Simulation summary

According to r²SCAN+rVV10, amorphous Sb27As22Sn15Te36 (remark: a learned potential made the glass; this method failed its lab check; its conductivities tend to be low) has a harmonic Allen-Feldman heat conductivity at 300 K of 0.167 W/(m·K) and a coefficient of thermal diffusivity at 300 K of 0.132 mm²/s.